Computed values

With HSE, we obtain for the (001) surface of GdNbO4 (I41/a) (11.0 Å film) an E_vac − E_CBM of 2.94 eV. Calculations on the (101) surface of delta′-Ti2N (I41/amd) (11.2 Å film) with DFT-LDA yield a work function of 2.71 eV. Calculations on the CoPt2Pd (110) surface (No. 123) (t_film = 3.8 Å) with r²SCAN yield a magnetization M of 0.82 μB per atom. Calculations on ScAuZnAl (No. 216) with r²SCAN yield an electronic density of states near the Fermi level (within about 0.2 eV) of 0.272 states/eV per atom and a mean Fermi speed of 8.802 10⁵ m/s. With r2SCAN+rVV10, we obtain for the N_{S} defect (next to 2 Mn and 1 Ni) in MnNiS4 (No. 74) (6.25% N doping) (remark: not the ground state) an electronic density of states near the Fermi level (within about 0.4 eV) of 0.285 states/eV per atom, a spin polarisation in the vicinity of the Fermi level of 3.05 %, a net spin magnetization integrated over the cell of 10.65 μB and a highest spin moment of any atom of 2.982 μB. With AK13, we obtain for TiSn3S6Se2 (No. 156) a calculated largest eigenvalue gap in the neighborhood of the Fermi level of 0.565 eV and a calculated energy separation between the highest filled and lowest empty states of 0.565 eV. Calculations on the Hg2Zn3Se4Te (010) surface (No. 160) (t_film = 6.3 Å) with r²SCAN yield a calculated electronic band gap of 1.47 eV. With MACE-MPA-0 (machine-learned potential), we obtain for the Al_{Fe} defect (site 2 of 6) in MnFe9CoPt (No. 99) (site fraction 1/18) a substitutional energy of -0.48 eV. With GGA-PBEsol, we obtain for Nb2VMo (Fm-3m) a bulk elastic modulus of 208 GPa. Calculations on ScMo2Al3In (No. 42) with r²SCAN yield a calculated density of 5.920 g/cc, an avg. NN distance rNN of 2.687 angstrom, a lattice parameter along the a axis of 5.364 angstrom, a cell length b of 9.659 angstrom, a c of 9.369 angstrom and a mean bond length at the Al site for 9-fold coordination of 2.768 angstrom. With HSE, we obtain for Fe2RuIr8 (C2/m) (remark: not the ground state; doubtful: it includes the strain energy of another functional's geometry) a formation energy from the elements of -0.09 eV atom⁻¹. With PBEsol+DMFT, we obtain for the Al_{Mn}^× defect in Mn2AgAl3 (No. 123) (24-atom host supercell) a largest persistent d-electron local moment in the paramagnet of 2.712 μB and a largest instantaneous d-electron local moment of 3.068 μB. Calculations on the (111) surface of Ti3In (Pm-3m) (9.5 Å film) with PET-OMAD-S (machine-learned potential) yield an E_surf of 1.64 J/m2. Calculations on the N_{i}^× defect in Sc3In2Al3N8 (No. 10) (32-atom host supercell) with r²SCAN yield a largest atomic shift in the host crystal of 0.400 angstrom. With GGA-PBEsol, we obtain for the V_{P}^× defect (site 1 of 6) in In3Al5P6Sb2 (No. 8) (supercell size: 48 atoms, reference: pure elements) an E_f of 3.81 eV. Calculations on an isolated sheet of Hf3TiS4Se4 (No. 8) (1 layer thick) with MVS yield an electron effective mass of 0.54 m₀. With HISS, we obtain for the FrLiZnPo2 (100) surface (No. 119) (t_film = 9.1 Å) an E_vac − E_VBM of 4.81 eV. Calculations on La2RhGa (P21/m) with GGA-PBEsol yield an electronic density of states near the Fermi level (within about 0.2 eV) of 0.814 states/eV per atom. With GGA-PBEsol, we obtain for Pd6BBi2 (No. 225) a cell volume per atom of 16.1 Å³ per atom. Calculations on Ca2MgPAs (Cmc21) with PET-MAD-S 1.6+D3(BJ) (machine-learned potential) yield a formation energy from the elements of -1.29 eV atom⁻¹. Calculations on Cd4ZnS3Se2 (No. 8) with DFT-LDA yield a direction-averaged hole mass mh (harmonic mean) of 0.181 m₀. With HSE, we obtain for Rh3BSn (No. 140) an electronic density of states near the Fermi level (within about 0.4 eV) of 0.301 states/eV per atom. Calculations on the Cr_{Mn} defect in LiCu3MnSe4 (No. 215) (site fraction 1/4) with r²SCAN yield an electronic density of states near the Fermi level (within about 0.4 eV) of 0.468 states/eV per atom, a spin polarisation in the vicinity of the Fermi level of 59.52 %, a net spin magnetization integrated over the cell of 11 μB and a highest spin moment of any atom of 3.818 μB. Calculations on a neutral S vacancy (site 2 of 3) in NbW2S3Te3 (Cm) (27-atom cell, from the pure elements) with HSE (remark: doubtful: it includes the strain energy of another functional's geometry) yield an E_f of 3.19 eV.